Simulation summary

PtTiSi [F-43m, No. 216], (110) plane strained biaxially by +3%, remaining dimensions unchanged by r2SCAN → mean distance to the nearest neighbour 2.576 Å, shortest distance from Ti to its first shell of neighbours 2.581 Å, longest distance from Ti to its first shell of neighbours 2.605 Å
PbK₂Br₄ [C2/m, No. 12] by rev-vdW-DF2 (remark: doubtful: it relaxed to a cell whose proportions differ from the given one's by over 8%) → energy of formation -1.68 eV/atom
Bi₂Mg₂Sr [I4/mmm, No. 139], biaxial ε∥ = +1%, (001) plane by PBEsol (remark: without LO-TO splitting) → top optical phonon 236 cm-1
AgCuHf [I4mm, No. 107] by PBEsol → energy of formation -0.06 eV/atom